Computed values

TiNb3C3 (space group R3m) / MACE-MPA-0 (machine-learned potential) (remark: without LO-TO splitting) / highest zone-center phonon frequency 619 cm⁻¹
VNb2Mn3 (space group P4/mmm) / HSE06 (remark: without LO-TO splitting) / highest zone-center phonon frequency 361 cm⁻¹